At the r2SCAN+rVV10 level, Au2Ba3O6 (space group C2/m) (no spin) shows a computed band gap of 1.87 eV.
At the DFT-r2SCAN level, GaCuMg (space group F-43m) shows a computed band gap of 0.00 eV.